Crystal	Space group	Functional	Remark	Bulk modulus B [GPa]
MgLa3N	Pm-3m	DFT-PBEsol	-	61
KNaAu2Te2	P-3m1	DFT-PBEsol	-	34
GeHfO8Sn2	Cmmm, No. 65	DFT-PBEsol	-	207
BaCd2	P6/mmm, No. 191	DFT-HSE06	doubtful: it relaxed to a cell whose proportions differ from the given one's by over 8%	23
Cd5ZnSTe5	P3m1	PET-OMat-S (machine-learned potential)	-	37
NbPdPt	I4mm, No. 107	DFT-HSE06	-	235
O5Sc2SeSr3	P4/mmm, No. 123	N12	-	95
PbSe3TeZn3	Pm, No. 6	DFT-PBEsol	-	42
PdPtSr2	R3m, No. 160	PET-MAD-S 1.6 (machine-learned potential)	-	31
CaO4VZn	Imma, No. 74	DFT-PBEsol	-	96
Al4As4CdSe	R3m, No. 160	PET-OMat-S (machine-learned potential)	-	62
Mo6OSn2	Fm-3m, No. 225	PET-OMat-S (machine-learned potential)	-	161
Co3Ge2Sn	P6/mmm, No. 191	DFT-PBEsol	-	171
LiO8	P-1, No. 2	rVV10	-	37
GeSe8Sn3	C2, No. 5	DFT-PBEsol	-	14
AuLaMgP2	P3m1, No. 156	DFT-r2SCAN	-	79